Formula; Space group; System; Theory; E_vac − E_VBM [eV]
In2HfCl2Br4; C2/m; (001) surface, 11.9 Å film; DFT-LDA; 6.72